Computed values

| crystal | space group | case | theory | remark | result | observed |
|---|---|---|---|---|---|---|
| sodium hexafluoroplatinate | Fm3̄m, No. 225 | - | r2SCAN | doubtful | hole eff. mass (directional harmonic avg.) 3.306 mₑ | - |
| RbSc₂Cl₇ | Cmmm, No. 65 | -3% biaxial strain in the (001) plane | PBEsol | - | calculated smallest valence-to-conduction band gap at the same k-point 2.414 eV | - |
| KLaTi₂O₆ | C2/m, No. 12 | - | TM | - | E_form -3.04 eV atom⁻¹ | - |
| InAlSb₂ | R3m, No. 160 | +1.5% biaxial strain in the (0001) plane | PBEsol on HSE06 bands+SOC | doubtful | isotropically averaged electron mobility μe at 300 K 7720 cm²/(V s); mean electron mobility in the plane of strain at 300 K 8258 cm²/(V s); μe at 300 K (⊥ strained plane) 6645 cm²/(V s); directionally averaged hole mobility at 300 K 314.8 cm²/(V s); average hole mobility in the strained plane at 300 K 318.7 cm²/(V s); μh (300 K, perpendicular to the strained plane) 307.2 cm²/(V s) | In0.5Al0.5Sb (alloy, F-43m): hole mobility 80 cm²/(V s) (298 K, p-type) |
| TlAlPAs | P4̄m2, No. 115 | - | PET-MAD-S 1.6 (machine-learned potential) | - | minimum optical phonon frequency ω_min at the Γ point (imaginary modes negative) 38.23 cm-1 | - |
| LiScTe₂ | P3̄m1, No. 164 | - | PBEsol | - | calculated bandgap energy 0.33 eV | - |
| Cd₃Mg₂SeTe₄ | I4̄m2, No. 119 | - | PET-OMat-S+D3(BJ) (machine-learned potential) | - | Voigt–Reuss–Hill shear modulus 12.74 GPa; E_Hill 34.61 GPa; c11 61.89 GPa; c12 25.88 GPa; c13 35.71 GPa; c33 47.68 GPa | - |
| Cs₂ScInTe₄ | C2, No. 5 | - | PBEsol | - | static dielectric constant ε0 9.2 | - |
| AlB2-type yttrium disilicide | - | - | r2SCAN | - | minimum optical phonon frequency ω_min at the Γ point (imaginary modes negative) 128.7 cm-1 | - |
| CaSc2ZrO6 | R-3 | - | r2SCAN | - | minimum optical phonon frequency ω_min at the Γ point (imaginary modes negative) 138.8 cm-1; average high-frequency dielectric constant 3.686; mean long-wavelength refractive index 1.920; double refraction (ne − no) -0.289 | - |
| Ca2Pd3In | R-3m | - | optB88-vdW | - | E_form -0.72 eV atom⁻¹ | - |
| L11-ordered AuCu | - | - | AM05 | - | E_form 0.02 eV atom⁻¹ | AuCu (AuCu I, P4/mmm): formation enthalpy -17.9 kJ/mol (298 K) |
| LiNa₂CuO₂ | I4/mmm, No. 139 | - | PBEsol | - | bulk elastic modulus 53 GPa | - |
| Pd₅AgS | P4/mmm, No. 123 | on the lattice of Pd5AgSe | PBEsol | - | ρab (phonon-limited, 300 K) 21.57 micro-ohm cm; phonon-limited electrical resistivity ρc at 300 K 17.91 micro-ohm cm; total EPC strength λ 0.282; electron mean free path at 300 K 7.960 nm | - |
| Ga3AlPSb3 | R3m | - | PBEsol | - | Debye temperature from elastic constants 280.8 K | - |
| PbCd₃SSe₃ | Pmm2, No. 25 | - | r2SCAN | - | calculated bandgap energy 1.18 eV | - |